{"formula": "BaNaP6", "sg": "Cm", "case": "Ta substituting for Na, 1 in 4", "xc": "r2SCAN", "N(E) within ~0.4 eV of E_F [states/eV per atom]": 0.245}
{"formula": "Pb3Ge8C", "sg": "Pm", "case": "P substituting for Ge (site 7 of 8), 12.5% P", "xc": "LAK", "N(E) within ~0.4 eV of E_F [states/eV per atom]": 0.306}
{"formula": "Ba2TiNbO6", "sg": "P4/mmm, tetragonal", "case": "Sn substituting for Ti, 1 of 4 replaced", "xc": "PBE", "N(E) within ~0.4 eV of E_F [states/eV per atom]": 0.227}
{"formula": "CoNi2Si6", "sg": "P-3m1, trigonal", "case": "Fe substituting for Ni, 25% Fe substitution", "xc": "PBE", "N(E) within ~0.4 eV of E_F [states/eV per atom]": 0.272}
{"formula": "InGaTe2", "sg": "R-3m", "case": "Cd substituting for In, 1 in 7", "xc": "r2SCAN", "N(E) within ~0.4 eV of E_F [states/eV per atom]": 0.386}
{"formula": "Ge7C", "sg": "P3m1, trigonal", "xc": "revTPSS", "N(E) within ~0.4 eV of E_F [states/eV per atom]": 0.134}
{"formula": "Co3NiSi8", "sg": "I4/mmm, tetragonal", "case": "Fe substituting for Ni, 1 of 4 replaced", "xc": "PBEsol", "N(E) within ~0.4 eV of E_F [states/eV per atom]": 0.325}
{"formula": "YCI", "sg": "C2/m", "xc": "optB88-vdW", "N(E) within ~0.4 eV of E_F [states/eV per atom]": 0.261}
{"formula": "Bi4SbAs3", "sg": "R3m", "xc": "r2SCAN+rVV10", "N(E) within ~0.4 eV of E_F [states/eV per atom]": 0.111}
{"formula": "FeB-type lanthanum monosilicide", "case": "As substituting for Si, 1 of 16 replaced", "xc": "r2SCAN+SOC", "N(E) within ~0.4 eV of E_F [states/eV per atom]": 0.729}
{"formula": "Hf3Zr2N5", "sg": "C2/m, monoclinic", "case": "O substituting for N (site 3 of 3), 10% O substitution", "xc": "PBEsol", "N(E) within ~0.4 eV of E_F [states/eV per atom]": 0.313}
{"formula": "W3Mo5N8", "sg": "Pm, monoclinic", "case": "neutral interstitial O, 32 atoms per supercell", "xc": "r2SCAN+rVV10", "N(E) within ~0.4 eV of E_F [states/eV per atom]": 0.366}
{"formula": "MoSeTe", "case": "2D slab", "xc": "PBE", "remark": "doubtful", "N(E) within ~0.4 eV of E_F [states/eV per atom]": 0.280}
{"formula": "LiTiO2", "sg": "P4/mmm, tetragonal", "case": "F substituting for O (next to 4 Li and 2 Ti), 1 of 16 replaced", "xc": "PBE", "N(E) within ~0.4 eV of E_F [states/eV per atom]": 0.340}
{"formula": "CoNiSi4", "sg": "R-3m", "case": "Al substituting for Si (next to 4 Ni), 12.5% Al", "xc": "PBE", "N(E) within ~0.4 eV of E_F [states/eV per atom]": 0.270}
{"formula": "TiNbGe4", "sg": "C2, monoclinic", "xc": "r2SCAN", "N(E) within ~0.4 eV of E_F [states/eV per atom]": 0.469}
{"formula": "A15 Nb3Sn", "sg": "Pm-3n", "xc": "WC", "remark": "doubtful", "N(E) within ~0.4 eV of E_F [states/eV per atom]": 1.055}
{"formula": "SnGe3", "sg": "P-4m2, tetragonal", "xc": "PBEsol", "N(E) within ~0.4 eV of E_F [states/eV per atom]": 0.069}
{"formula": "Mn2NiAuSb2", "sg": "R3m, rhombohedral", "case": "neutral Sb on the Au site, 24 atoms per supercell", "xc": "r2SCAN", "N(E) within ~0.4 eV of E_F [states/eV per atom]": 0.320, "spin polarisation in the vicinity of the Fermi level [%]": 13.49, "total magnetization of the cell [μB]": 34.96, "maximum local spin moment [μB]": 4.089}
{"formula": "PbNbO3", "sg": "Pm-3m, cubic", "xc": "PBEsol", "N(E) within ~0.4 eV of E_F [states/eV per atom]": 0.367}
{"formula": "PdNiSi4", "sg": "R-3m, rhombohedral", "case": "neutral Si monovacancy (10-fold site), 24 atoms per supercell", "xc": "PBEsol", "N(E) within ~0.4 eV of E_F [states/eV per atom]": 0.289}
{"formula": "AlIn", "sg": "P4/mmm, tetragonal", "xc": "LDA", "remark": "doubtful", "N(E) within ~0.4 eV of E_F [states/eV per atom]": 0.420}
{"formula": "platinum", "xc": "PW91", "remark": "doubtful", "N(E) within ~0.4 eV of E_F [states/eV per atom]": 1.557}
{"formula": "D03 TaW3", "case": "neutral W monovacancy (next to 4 Ta and 4 W), 32 atoms per supercell", "xc": "PBEsol", "N(E) within ~0.4 eV of E_F [states/eV per atom]": 0.528}
{"formula": "NbW2SnS8", "sg": "P-6m2, hexagonal", "case": "P substituting for S (site 2 of 4), 1 of 24 replaced", "xc": "rev-vdW-DF2", "N(E) within ~0.4 eV of E_F [states/eV per atom]": 0.266}
{"formula": "Ti2IrNiSi2", "sg": "Pmn21, orthorhombic", "xc": "r2SCAN", "N(E) within ~0.4 eV of E_F [states/eV per atom]": 0.602}
{"formula": "TaSiC2", "sg": "P3m1, trigonal", "xc": "PBE", "N(E) within ~0.4 eV of E_F [states/eV per atom]": 0.352}
{"formula": "CaBe2Ge2", "sg": "P4/nmm", "xc": "r2SCAN", "N(E) within ~0.4 eV of E_F [states/eV per atom]": 0.142}
{"formula": "SnGeCSi9", "sg": "Cm, monoclinic", "xc": "PBE", "N(E) within ~0.4 eV of E_F [states/eV per atom]": 0.108}
{"formula": "Hf3Zr2CN4", "sg": "Cm", "case": "neutral Zr vacancy (next to 6 N), 30-atom cell", "xc": "PBEsol", "N(E) within ~0.4 eV of E_F [states/eV per atom]": 0.221}
{"formula": "RuPt", "sg": "R-3m, rhombohedral", "case": "Pd substituting for Ru, +1% biaxial strain in the (0001) plane (cubic {111}), 1 in 16 substituted", "xc": "PBEsol", "N(E) within ~0.4 eV of E_F [states/eV per atom]": 1.280}
{"formula": "Ti2Pt3Se10", "sg": "P-3m1, trigonal", "xc": "GFN1-xTB (tight binding)", "N(E) within ~0.4 eV of E_F [states/eV per atom]": 0.842}